Cu1 Fe1 Ni1 Pt1 (No. 119) / PBEsol / volume 12 Å³/atom
Ca1 Fe2 Ni3 (No. 191) / r2SCAN / magnetic moment 1.2 μB/atom